monoclinic Br3 N1 Y2 [C2/m, monoclinic] | HSE06 hybrid DFT | volume 28.8 Å³ per atom